Simulation summary

crystal & symmetry & method & result \\
\hline
Co$_4$Gd$_8$Ba$_5$O$_{21}$ & I4/m & r²SCAN+U & max. atomic moment 6.87 Bohr magnetons; spontaneous magnetization 0.00 T; energy advantage of parallel spin alignment over the best alternative arrangement -7 meV per magnetic atom \\
Al$_2$Ba$_3$Si$_3$ & Cmcm & r2SCAN & density 4.04 g/cm³; formation energy with respect to competing phases 54 meV/atom; energy of cohesion 3.84 eV/atom; total density of states (TDOS) at E$_F$ 0.20 per eV per atom \\